First-principles data

* elementary step Co(CO)4* + O* → Co(CO)3* + CO2* on Co(0001): r2SCAN+rVV10//rev-vdW-DF2 (remark: this method puts whole depositions too far uphill; a ligand is bound by another atom than usual; its magnetic state may differ from rev-vdW-DF2's) reaction energy for separately adsorbed reactants and products 0.93 eV
* SiCl2I(a) → SiClI(a) + Cl(a) on Ti5Si3(0001)-Si/Ti: r2SCAN+rVV10//rev-vdW-DF2 (remark: not checked against measurements; run without spin, with rev-vdW-DF2's change with spin added; the program warned about an electronic state) reaction energy for separately adsorbed reactants and products -1.48 eV
* otherwise H-covered Ge(110), reaction I* + H* → HI(g) (recombinative desorption) at two top atoms that face each other across a trough (Ge-I and Sn-H), 1.36 nm² cell: rev-vdW-DF2//r2SCAN+rVV10 (remark: not checked against measurements) energy change of reaction, final state = separated products 1.84 eV
* HfF4 (100), ligand transfer F* + Al(CH3)3 → CH3* + AlF(CH3)2, which hands CH3 to a top Hf atom (originally bonded to 6 F; already with 2 CH3 in place of as many F), 1.52 nm² surface cell: HSE06-D3(BJ)//r2SCAN+rVV10 (remark: not checked against measurements; the ligand ends on another atom; the product has a lower form) E_rxn, isolated reactants to isolated products 1.33 eV
* reaction Cu(CH3N(CH2)CH2CH(CH3)O)(dmap)* → Cu(dmap)* + CH3N(CH2)CH2CH(CH3)O* on Al/Cu-terminated θ-CuAl2(101), dmap: 1-dimethylamino-2-propoxide: rev-vdW-DF2 (remark: this method puts whole depositions too far uphill; the surface itself rearranges) reaction energy for separately adsorbed reactants and products -1.18 eV
* the reaction Ru(Me-amd)2* + H* → Ru(Me-amd)* + HMe-amd* on Al/Ru-terminated RuAl(110), HMe-amd: N,N'-dimethylacetamidine, Me-amd: N,N'-dimethylacetamidinate: rev-vdW-DF2 (remark: this method puts whole depositions too far uphill) reaction energy for separately adsorbed reactants and products 0.92 eV
* 2×1-reconstructed clean Si(001), reaction B2H6(g) → BH3* + BH3* (dissociative adsorption; the two halves go to opposite ends of two neighbouring dimers) at whichever two nearby dimer atoms give the lowest path (bare Si and bare Si), 2.36 nm² surface cell: RPBE//r2SCAN+rVV10 (remark: not checked against measurements) reaction energy relative to the separated reactants -0.72 eV
* Si42C10O64 model of amorphous silicon oxycarbide containing 9 at.% carbon and no hydrogen, reaction Si-C + H2S → Si-SH + H-C of one molecule with one Si-C bond, Si–C 1.93 Å, one bond taken as typical, target Si linked to 2 O and 2 C, outgoing C linked to 4 Si at 108°/111°/127° to the bond: r2SCAN on r2SCAN+rVV10 geometries (remark: the same calculation in r2SCAN+rVV10 missed its lab check on reaction energies; the glass is a bond-switching model) reaction energy ΔE referenced to the isolated molecule and the bare glass, negative if favorable 0.94 eV
* amorphous-phase TeO2, reaction Te-O + HF → Te-F + H-O of one molecule with one Te-O bond, one site chosen for a low-lying TS, d(Te–O) = 2.13 Å, ∠Te–O–Te = 112°, 4 O on the attacked Te, 2 Te on the leaving O: r2SCAN on r2SCAN+rVV10 geometries (remark: the same calculation in r2SCAN+rVV10 missed its lab check on reaction energies; a learned potential made the glass; the molecule splits at another bond first) reaction energy ΔE referenced to the isolated molecule and the bare glass, negative if favorable -0.61 eV
* CH3N(CH3)CH2CH(a) → CH3N(CH3)CHCH(a) + H(a) on CoSi2(110)-Co/Si: r2SCAN+rVV10//rev-vdW-DF2 (remark: not checked against measurements) reaction energy for separately adsorbed reactants and products 0.12 eV
* amorphous-phase As2Se3, reaction Se-Se + HCl → Se-Cl + H-Se of one molecule with one Se-Se bond, single bond picked as typical, 2.33 Å, attacked Se with Se/As neighbour counts 1/1, leaving Se with Se/As counts 1/1, angle 108° to the bond: r2SCAN+rVV10 (remark: this method missed its lab check on reaction energies; a learned potential made the glass; includes a settling of the glass itself) reaction energy ΔE referenced to the isolated molecule and the bare glass, negative if favorable 0.22 eV
* Si0.5Ge0.5(100) (2×1) reconstruction with one F on each atom of the dimers, etch step (*Si)SiF3 + F(g) → *Si• + SiF4(g) (F• breaking the last Si-Si back bond; once the site has reacted with 2 F2), initial coordination shell of one Si at the site: 3 F at 1.56, 1.58 and 1.59 Å, 1 Si at 2.34 Å, supercell area 1.22 nm²: RPBE//r2SCAN+rVV10 (remark: not checked against measurements; its electronic state is in doubt; one random arrangement of the alloy) reaction energy from the separated reactants to the adsorbed products, before desorption -4.68 eV, desorption energy of the product molecule -0.26 eV
* the reaction CH3OH* → CH3* + OH* on Ir(111) precovered with 2.9 PF3 per nm², 1.03 nm² cell: r2SCAN+rVV10//rev-vdW-DF2 (remark: not checked against measurements) reaction energy for separately adsorbed reactants and products -0.10 eV
* the reaction HCOOH* → CHOH* + O* on Ru(0001) precovered with 2.9 CH2CHCH2 per nm², 1.02 nm² cell: optB88-vdW//rev-vdW-DF2 (remark: not checked against measurements; an adsorbed state may be short-lived) reaction energy for separately adsorbed reactants and products -0.31 eV
* otherwise pristine InAs(001)-(2×4)β2, reaction CH3* + H* → CH4(g) (recombinative desorption) at a threefold atom at the trench's edge and the dimer atom that it bears (In-CH3 and As-H), 2.96 nm² surface cell: HSE06-D3(BJ)//r2SCAN+rVV10 (remark: not checked against measurements) energy change of reaction, final state = separated products -0.24 eV, surface reaction energy excluding product desorption -0.50 eV, desorption energy E_des (gaseous product) 0.26 eV
* bare Cu2O(111), reaction ZnEt2 → ZnEt* + Et* (dissociative adsorption), 1.24 nm² supercell: r2SCAN+rVV10 (remark: not checked against measurements; the reference surface relaxed to a lower form) reaction energy relative to the separated reactants -1.56 eV, ΔE_rxn relative to the separated reactants, best site found -1.84 eV
* SiH3Cl* dissociation to SiH2Cl* + H* on the Ni/Si termination of NiSi(111), EtCp-precovered at 1.9 nm⁻², surface cell area 1.54 nm²: RPBE//rev-vdW-DF2 (remark: not checked against measurements; an adsorbed state may be short-lived) reaction energy for separately adsorbed reactants and products -1.38 eV
* hydrogenated amorphous silicon carbide (SiC:H) with 42% H (modelled as Si40C44H60), reaction Si-Si + CH3OH → Si-OCH3 + H-Si of one molecule with one Si-Si bond, at one 2.4 Å bond picked for a low transition state and for a low product, with the attacked Si bonded to 3 C and 1 Si, and the leaving Si to 3 C and 1 Si at angles of 96°, 101° and 118° to the bond: r2SCAN+rVV10 (remark: this method missed its lab check on reaction energies; the glass is a bond-switching model) reaction energy ΔE referenced to the isolated molecule and the bare glass, negative if favorable -0.40 eV
* the reaction Al(CH3)2ClI* → Al(CH3)ClI* + CH3* on Al/Cu-terminated η2-CuAl(001) (axes b < c < a): r2SCAN+rVV10//rev-vdW-DF2 (remark: this method puts whole depositions too far uphill) reaction energy for separately adsorbed reactants and products -0.58 eV
* amorphous-phase Na2Si2O5, reaction Na-O + NH3 → Na-NH2 + H-O of one molecule with one Na-O bond, at a representative 2.24 Å Na–O bond, with the attacked Na coordinated by 5 O, and the leaving O by 1 Si and 3 Na at 86°, 116° and 120° to that bond: rev-vdW-DF2 on r2SCAN+rVV10 geometries (remark: the same calculation in r2SCAN+rVV10 missed its lab check on reaction energies; a learned potential made the glass; other bonds change too; the search is unsure in glasses with a metal; the attacked bond doesn't fully break; includes a lasting rearrangement of the glass) reaction energy ΔE referenced to the isolated molecule and the bare glass, negative if favorable 1.68 eV
* fragmentation Ta(CO)3(a) → Ta(CO)2(a) + CO(a) on (10-11)-oriented ε-TaN with nitrogen termination: rev-vdW-DF2 (remark: this method puts whole depositions too far uphill) reaction energy for separately adsorbed reactants and products -0.09 eV
* β-Si3N4(0001) at surface densities of 6.0 F nm⁻² and 6.0 NH nm⁻², etch step (*N)2SiF2 + FNO(g) → (*N)SiF3 + *N(NO) (FNO breaking the Si-N back bond; once the site has reacted with 1 HF; the site also has a dative bond to *NH2), 1.50 nm² surface cell: r2SCAN+rVV10 (remark: not checked against measurements; other bonds change too) product energy relative to the separated reactants at the best site found -0.83 eV
* decomposition of NH3* to NH2* + H* over Al/Co-terminated CoAl(110) in the presence of coadsorbed Al(CH3) (6.6 nm⁻²), surface cell area 0.91 nm²: rev-vdW-DF2 (remark: not checked against measurements; the layer rearranges into a higher form than its reference, and a lower one may exist) reaction energy for separately adsorbed reactants and products 0.00 eV
* reaction Mo(NH3)Cp2* → Mo(NH3)(Cp)* + (Cp)* on Mo/N-terminated β-Mo2N(001): r2SCAN+rVV10//rev-vdW-DF2 (remark: this method puts whole depositions too far uphill; an adsorbate's ring lies on the surface, and has nearly left its metal) reaction energy for separately adsorbed reactants and products 0.12 eV